At the ωB97M-V//ωB97X-D3(BJ) level, the gas-phase dissociation GaCl2(iPr-amd) → GaCl2 + iPr-amd (iPr-amd: N,N'-diisopropylacetamidinato) (remark: not checked against measurements) shows a BDE at 0 K of 4.27 eV.
According to ωB97M-V//ωB97X-D3(BJ), the gas-phase dissociation CoCp(NCMe) → Co(NCMe) + Cp (NCMe: acetonitrile) (remark: not checked against measurements; a ground state's spin is unsure; spin-contaminated) has a BDE at 0 K of 3.77 eV.
At the PBE0-D3(BJ)//ωB97X-D3(BJ) level, the gas-phase dissociation GaH2(hmds) → GaH(hmds) + H (hmds: bis(trimethylsilyl)amido) (remark: not checked against measurements) shows a BDE at 0 K of 3.23 eV.
At the PBE0-D3(BJ)//ωB97X-D3(BJ) level, the gas-phase dissociation CoCp(C4H6) → Co(C4H6) + Cp (ligand: butadiene) (remark: not checked against measurements; the double hybrid and the other functionals disagree; a ground state's spin is unsure) shows a BDE at 0 K of 3.67 eV.
At the PBE0-D3(BJ)//ωB97X-D3(BJ) level, the gas-phase dissociation V(vinyl)4 → V(vinyl)3 + C2H3 (remark: not checked against measurements) shows a BDE at 0 K of 2.16 eV.
At the B2GP-PLYP-D3(BJ)//ωB97X-D3(BJ) level, the gas-phase dissociation Hf(SiCl3)(NMe2)3 → Hf(SiCl3)(NMe2)2 + NMe2 (remark: not checked against measurements) shows a BDE at 0 K of 4.64 eV.
According to PBE0-D3(BJ)//ωB97X-D3(BJ), the gas-phase dissociation NbPhCl4 → NbCl4 + Ph (remark: not checked against measurements) has a BDE at 0 K of 2.07 eV.
At the B2GP-PLYP-D3(BJ)//ωB97X-D3(BJ) level, the gas-phase dissociation Ge(NH2)(dmamp) → Ge(NH2) + dmamp (dmamp: 1-dimethylamino-2-methyl-2-propoxo) (remark: not checked against measurements) shows a BDE at 0 K of 4.33 eV.